Computed values

SevenNet-0 (machine-learned potential) run on Pt3Ag3Te8 in #166, neutral platinum interstitial (Pt_i), 28 atoms per supercell, pure elements as reference finished: E_form = 0.20 eV
DFT (r2SCAN) run on Ta7Mo in #47, neutral molybdenum-on-tantalum antisite defect (Mo_Ta) (site 4 of 5), 32-atom supercell, Mo-rich conditions finished: E_form = -0.24 eV
r²SCAN+D3(BJ)+SOC run on ScBi3Sb2Te9 in P3m1, neutral Sb-on-Bi antisite (site 3 of 3), 45-atom cell, from the pure elements (remark: doubtful: it includes the strain energy of another functional's geometry) finished: E_form = 0.17 eV
MS-B86bl run on SrBiNO5 in P1, neutral O vacancy (site 5 of 6), 32-atom cell, from the pure elements (remark: doubtful: it includes the strain energy of another functional's geometry) finished: E_form = 3.61 eV